Compound & Symmetry & Case & Method & Remark & Result \\
\hline
R-type MoSe2 homobilayer switching from AbA BcB to AbA CaC stacking by interlayer sliding & - & at 1 GPa vertical pressure, sites listed from the bottom up, capitals for anions & HSE06-D3(BJ) on r2SCAN+rVV10 geometries & not checked against measurements & change in the electrostatic potential step (top vacuum minus bottom vacuum) 122.0 mV; half the magnitude of the change in 2D out-of-plane polarization on switching 0.540 pC/m \\
non-crystalline Ni50Ta50 & - & spin-unpolarized & RPBE on rescaled r2SCAN cells & not checked against measurements; a learned potential made the glass & density 13.31 g/cm³ \\
amorphous InGaZnO4 (cooled at 3 K/ps) & - & Zn atom (neighbours O at 1.96, 2.09 and 2.18 Å; H at 1.54 Å; nearest metal Ga at 3.07 Å; 1.54 Å from the defect) at interstitial H (charge -1; as H on metal; nearest metals Zn at 1.5 Å, Ga at 2.5 Å, Ga at 2.7 Å, In at 2.9 Å and Ga at 3.0 Å) & LAK ΔSCF on r2SCAN geometries & not checked against measurements; a learned potential made the glass; usually not the lowest form at this charge; includes a lasting rearrangement of the glass; without the cell's charged background, about 0.2 eV higher per unit of positive charge & ΔE_B(Zn 2p) with respect to the pristine-film Zn average 0.05 eV \\
reaction Co(CO)2(NO)(OH2)(g) → Co(CO)2(OH2)(g) + NO(g) & - & - & ωB97M-V//ωB97X-D3(BJ) & not checked against measurements; spin-contaminated & BDE(0 K) 1.73 eV \\
clean Ge(001)-(2×1) surface & - & reaction N (adatom) + Ge (top layer) → N (top layer) + Ge (adatom) (an adatom's exchange into the top layer), surface cell area 2.56 nm² & r2SCAN+rVV10 & not checked against measurements & activation energy from an intermediate 0.43 eV; reverse activation barrier with an intermediate as starting state 0.33 eV; overall kinetic barrier (largest cumulative energy climb between any state and a later one) 0.43 eV \\
Ir & Fm-3m, #225 & freestanding 1.35 nm (100) film, 7 ML thick & PBEsol on rescaled r2SCAN geometries & not checked against measurements & energy per atom relative to the bulk crystal at 0 K 0.433 eV atom⁻¹; excess energy per unit nominal surface area at 0 K 3.31 J/m² \\
cyclo[CH2CH2CHCHCH2CHCHCH](ads) on Rh(111) & - & - & rev-vdW-DF2 & - & nearest-neighbour C_ads–Rh_surf distance 2.12 Å; longest C-C bond length in the adsorbate 1.52 Å \\
amorphous Si3N4 with NH2 and NH (rearranged, 6.9 HF adsorbed per nm²) & - & surface unit cell of 1.16 nm² & r2SCAN+rVV10 & a rebuilt layer, which a real surface needn't reach; one patch of a glass that a learned potential made & E_VBM − E_vac for the upper half of the slab -6.04 eV; lowest empty level of the top half of the slab, measured from vacuum -1.28 eV \\
Nb5Sb4 & I4/m, #87 & r²SCAN geometry & r2SCAN + Boltzmann transport with a constant mean free path & this method missed its lab check & initial slope dρ_H/dB of the ordinary Hall resistivity for B ∥ a at 295 K (negative if electron-like) -2.03 ×10⁻¹⁰ m³/C; 295 K low-field ordinary Hall coefficient (B along c, electrons negative, holes positive) -12.5 ×10⁻¹⁰ m³/C; direction-averaged initial slope dρ_H/dB of the ordinary Hall resistivity at 295 K (negative if electron-like) -5.51 ×10⁻¹⁰ m³/C \\
H interstitial near the o-Hf0.5Zr0.5O2(100)/a-SiO2 interface & - & site in a-SiO2 at 2.7 Å from interface no. 2, bound to 1 O in the +1 state and to 1 Si plus 1 Zr in the -1 state & TASK & one site in one model; a metastable level in HSE06; its depth differs with its charge; the same calculation in HSE06 missed its lab check & thermodynamic transition level (0/-1) with respect to the valence band maximum of orthorhombic Hf0.5Zr0.5O2 2.05 eV \\
Ru(0001) with a terrace Br density of 4.0 per nm² & - & etch step *RuBr + *Br → RuBr2(g) (the Ru is an adatom, and takes Br from the terrace), surface unit cell of 1.01 nm² & r2SCAN+rVV10 & not checked against measurements; the open-shell product is less sure & ΔE_r for forming the separated products 5.16 eV; E_des of the gaseous product 5.09 eV; product desorption energy, starting from its lowest-energy adsorption mode found 5.23 eV \\
the reaction Al(CH3)2Cl2* + Cu* → Al(CH3)Cl2* + Cu(CH3)* on Al-terminated θ-CuAl2(001) & - & - & optB88-vdW//rev-vdW-DF2 & this method puts whole depositions too far uphill; the surface itself rearranges & reaction energy at infinite separation of the adsorbed species 0.01 eV \\
monoclinic Ga2O3 & - & point defect Cr_Ga, charge 0, spin 3/2, on the Ga site with 6 O at a mean 2.00 Å, about Cs symmetry, nucleus: Cr with 6 O at 1.96 to 2.04 Å, part of the defect and with the most spin & HSE06 & transition-metal guests' couplings missed their lab check; the orbital term is left out, and may be large & ⁵³Cr hyperfine tensor eigenvalue with the smallest absolute value 28.5 MHz; second-strongest principal component of the chromium-53 hyperfine interaction 30.4 MHz; largest-magnitude principal value of the ⁵³Cr hyperfine tensor 31.8 MHz; core contribution to the hyperfine constant A_iso(⁵³Cr) 55.4 MHz \\
amorphous ZrO2 on amorphous Al2O3 & - & O atom (bonded to 3 Al at 1.77 to 1.80 Å; 4.7 Å from the defect's centre; 3.4 Å into the amorphous Al2O3 from the interface) at an O vacancy (charge 0; 5.2 Å into the amorphous Al2O3 from the interface) in a stack & PBEsol ΔSCF on HSE06 geometries & atoms' shifts narrowly missed their lab check; one small model of the interface; includes this model's interface dipole & O 1s chemical shift from the average binding energy in the bulk-like region of the amorphous ZrO2 in the absence of the defect 0.74 eV; initial-state contribution to the O 1s core-level shift relative to the mean line position inside defect-free amorphous ZrO2 -0.61 eV; O 1s final-state shift, referenced to the mean peak position in the interior of the pristine amorphous ZrO2 1.35 eV \\
outward H diffusion at Pt(111) & - & the most weakly bound atom of an adsorbed layer of 14.8 H atoms/nm² (7 per cell), with the others left on the surface, from its most stable site up to 2.15 Å deep to that on the surface, no tunneling & r2SCAN+rVV10 + harmonic transition-state theory on rescaled rev-vdW-DF2 geometries and vibrations & not checked against measurements & lg(k/s⁻¹) at 200 °C 9.8; lg(k/s⁻¹) at 300 °C 10.3; lg(k/s⁻¹) at 400 °C 10.7 \\
surface dissociation step CH3F* + * → CH3* + F* on Ni/Si-terminated NiSi(111) & - & - & r2SCAN+rVV10//rev-vdW-DF2 & the same calculation in rev-vdW-DF2 missed its lab check; a structure isn't fully relaxed & activation barrier relative to the adsorbed reactant 0.33 eV; transition-state energy relative to the gas-phase reactant 0.05 eV \\